First-principles data

According to rev-vdW-DF2, Al diffusion along the coincidence interface of Cu(111) with two sheets of graphene (commensurate 12:13 surface cells, θ = 16.1°, ε(graphene) = -1.5%, -1.5%) (remark: the same calculation in r2SCAN missed its lab check; an idealized interface) has an excess energy of Al on a substitutional site over the most favorable Al configuration there of 0.00 eV, an energy of the Al–vacancy complex on Cu sites above the most stable Al configuration there of 0.84 eV and an energy penalty for Al as an interstitial or interstitialcy relative to its most stable state there of 0.84 eV.